First-principles data

Sn–O bond cleavage in Sn(OH)3-OSn(OH)3 (a cluster model of SnO2) by F⁻ in aqueous solution, 1 M etchant, 3 more waters treated explicitly, bond from the metal to the incoming group forms first | r2SCAN-D4/SMD//B3LYP-D4 (remark: this method missed its lab check; includes the metal's uptake of water; the metal may hold too few waters; forms with a further bridge, which can be much lower, were left out) | Gibbs energy of the first transition state relative to the separated reactants (Sn-F forms and H transfer, 25 °C): -75.9 kJ/mol | Gibbs energy of the intermediate relative to the separated reactants (with the bond whole and a new group other than water on the metal, 25 °C): -134.2 kJ/mol | Gibbs energy of the second transition state relative to the separated reactants (Sn-O breaks, 25 °C): -85.5 kJ/mol
the aqueous cleavage of the Si-N bond of SiF3-N(SiH3)2 (a cluster model of silicon nitride) by OH⁻, 1 further explicit water, etchant at 1 mol/L, associative path | ωB97M-V/C-PCM//B3LYP-D4 (remark: this method missed its lab check; no saddle was found, so a constrained structure stands in for it; with so few waters the separated reactants lie too high, so the etchant seems too reactive) | Gibbs energy of the first transition state relative to the separated reactants (Si-O forms and H transfer, 25 °C): 31.5 kJ/mol
GeF3-NH2 + HF2⁻ reaction in water (Ge–N cleavage, cluster model of an oxidized Ge nitride surface), 3 extra explicit H2O, [etchant] = 1 M, associative pathway | ωB97M-V/C-PCM//B3LYP-D4 (remark: this method missed its lab check; no saddle was found, so a constrained structure stands in for it) | Gibbs energy of the first transition state relative to the separated reactants (Ge-O forms, 25 °C): 32.7 kJ/mol
aqueous cleavage of the Si-Sb bond of SiH2(OH)-SbH2 (a cluster model of antimony-doped silicon) by F⁻ with NH4⁺, 3 additional explicit water molecules, 1 M preassociated etchant, associative pathway | LC-ωPBE-D3(BJ)/SMD//B3LYP-D4 (remark: this method missed its lab check; the vibrations don't confirm a saddle) | Gibbs energy of the first transition state relative to the separated reactants (Si-F forms, 25 °C): 40.2 kJ/mol
aqueous cleavage of the Si-C bond of SiF3-CH2Cl (a cluster model of a low-k film, as made or after a plasma) by water, associative mechanism, in pure water, 3 extra water molecules treated explicitly | r2SCAN-D4/SMD//B3LYP-D4 (remark: this method missed its lab check; no saddle was found, so a constrained structure stands in for it) | Gibbs energy of the first transition state relative to the separated reactants (Si-O forms, 25 °C): 20.0 kJ/mol
wet chemical oxidation of the Ga-Sb bond in GaSb (cluster model Ga(OH)2(H2O)-SbH2) by aqueous H2O2, with 3 extra water molecules treated explicitly, 1 mol L⁻¹ etchant, oxidation via a multistep mechanism | LC-ωPBE-D3(BJ)/SMD//B3LYP-D4 (remark: this method missed its lab check; includes the metal's uptake of water; the metal may hold too few waters) | Gibbs energy of the first transition state relative to the separated reactants (Ga-O forms, Ga-O breaks and 3 H transfers, 25 °C): 44.6 kJ/mol
the aqueous cleavage of the Si-O bond of Si(CH2SiH3)(OH)2-OSiH3 (a cluster model of a low-k film or a silane's monolayer) by HF2⁻, 3 further explicit waters, etchant at 1 mol/L, associative path | LC-ωPBE-D3(BJ)/SMD//B3LYP-D4 (remark: this method missed its lab check) | Gibbs energy of the first transition state relative to the separated reactants (Si-F forms, 25 °C): 63.5 kJ/mol | Gibbs energy of the intermediate relative to the separated reactants (adduct, 25 °C): 48.3 kJ/mol | Gibbs energy of the second transition state relative to the separated reactants (Si-O breaks and H transfer, 25 °C): 64.2 kJ/mol